Computed values

With r2SCAN, we obtain for the point defect In_Au in BaMgAu2Ga [I-4m2, no. 119] (1 out of 10) a ΔE_sub of 0.64 eV. With HSE06, we obtain for a two-dimensional structure of CrClBr2 [C2/m, no. 12] (2 ML) a net magnetization of 0.75 μB per atom. Calculations on NaTePO5 [P-1, no. 2] with PBEsol+D3(BJ) yield an electron band mass of 1.30 m0. With PBEsol+D3(BJ), we obtain for a (001)-oriented surface of ordered Rb0.5Li0.5Br [Immm, no. 71] (d_slab = 7.7 Å) a conduction band minimum below the vacuum level of 2.30 eV. With HSE06, we obtain for the (010) surface of Co2Hf3Ge4 [C2/m] (6.0 Å film) a density of states within about 0.2 eV of the Fermi energy of 0.302 states/eV per atom, a spin polarization near E_F of -8.64 % and a maximum atom-resolved spin moment of 1.779 μ_B. With BEEF-vdW, we obtain for the neutral point defect Cu_i in NbWSi3C5 [P3m1, no. 156] (40-atom cell, chemical potentials of the pure elements) (remark: doubtful: it includes the strain energy of another functional's geometry) a ΔE_f of 0.58 eV. Calculations on YZrZn4 [F-43m] with MGGAC yield a density of states within about 0.4 eV of the Fermi energy of 0.907 states/eV per atom. Calculations on the point defect Cu_Cd in CdHgZn2S4 [Pm, no. 6] (1 out of 4) with PBEsol (remark: doubtful) yield a net spin magnetisation per cell of 0.094 μ_B and a maximum atom-resolved spin moment of 0.029 μ_B. Calculations on Na substituting for Ag in Ag2HgGeSe2Te2 [C2] (1 in 8) with evGW0@r2SCAN yield a theoretical largest E_g near the Fermi energy of 0.316 eV and a theoretical energy gap between occupied and unoccupied states of 0.316 eV. With r2SCAN, we obtain for the point defect N_O in Cs2OsO2F4 [I4/mmm, no. 139] (1 out of 8) a lattice constant a of 6.516 Å, a cell parameter along the c axis of 8.847 Å, an average nearest-neighbor distance at the doped site of 1.719 Å and a ΔV_atom/V_atom of 0.699 %. With r2SCAN, we obtain for a two-dimensional structure of CrGaSe3 [P2_1/m, no. 11] (1 layer thick) a harmonic mean of the directional hole effective masses of 0.483 m0 and a maximum atom-resolved spin moment of 3.047 μ_B. With PBEsol+DMFT, we obtain for L10 PtMn a largest long-lived d-shell local moment in the paramagnetic state of 3.762 μ_B and a largest instantaneous d-shell magnetic moment of 3.892 μ_B. Calculations on VSe5 [Cmcm] with HSE12s yield a theoretical band gap E_g of 0.00 eV. Calculations on the (100) surface of YHOSe [P21/m] (15.4 Å film) with r2SCAN+D3(BJ)-ATM yield an IP of 5.46 eV. With rVV10, we obtain for Sb substituting for Mo (site 2 of 3) in TaMo3Se6Te2 [P3m1] (1 in 9) a density of states within about 0.4 eV of the Fermi energy of 0.358 states/eV per atom, a spin polarization near E_F of -0.72 % and a maximum atom-resolved spin moment of 0.138 μ_B. Calculations on the neutral point defect Zr_Al in ZrGa2Al [I-4m2, no. 119] (36-atom supercell) with HSE06 yield a density of states within about 0.4 eV of the Fermi energy of 0.267 states/eV per atom.